First-principles data

Q: What does PET-OMat-S (machine-learned potential) give for rhombohedral Al2SbBi [R-3m]?
A: The formation energy is 0.1 eV/atom.

Q: What does PET-OMat-S (machine-learned potential) give for cubic AuPbSb [F-43m]?
A: The formation energy is -0.1 eV/atom.

Q: What does r2SCAN+D3(BJ) give for trigonal HgCd3Se2Te2 [P3m1] (remark: doubtful: it includes the strain energy of another functional's geometry)?
A: The formation energy is -0.5 eV/atom.

Task: estimate the optB88-vdW result for Mg2Hg2BeZn3S8 [Pm] (remark: doubtful: it includes the strain energy of another functional's geometry).
Answer: formation energy -0.9 eV/atom